DFT results

At the OFR2 level, AlBiS2 (P2/c) shows a calculated band gap of 0.00 eV.